DFT results

Calculations on a W interstitial (W(i)) in alpha-AlF3 [R-3c] with DD-RSH-CAM (remark: this charge state isn't settled) yield a closest tungsten–fluorine distance, charge state -1 of 2.02 Å, a closest tungsten–fluorine distance, charge state -2 of 1.95 Å, a closest tungsten–fluorine distance, charge state -3 of 2.00 Å and a closest tungsten–fluorine distance, charge state -4 of 2.14 Å.